First-principles data

When UY2Cs2Se6 [C2/m, #12] is calculated with r2SCAN+rVV10, the electron mass (along a) is 4.5 m_e and the electron mass (along b) is 6.3 m_e.
We ran r2SCAN on RhW4Nb5 [P4/mmm, #123] and found that its nearest neighbours (Nb–W) is 2.76 Å and its nearest neighbours (Nb–Rh) is 2.79 Å.